First-principles data

According to GGA-PBEsol, trigonal GaIn2Sb3 in P3m1, No. 156 (remark: without LO-TO splitting) has a highest optical phonon frequency at Γ of 203 cm-1.
According to HSE, rhombohedral GaLaO3 in R-3c, No. 167 (+1.5% [0001] uniaxial strain) has a calculated minimum direct band gap of 5.172 eV. When unstrained GaLaO3 (orthorhombic perovskite, Pnma) is measured, the band gap is 4.4 eV.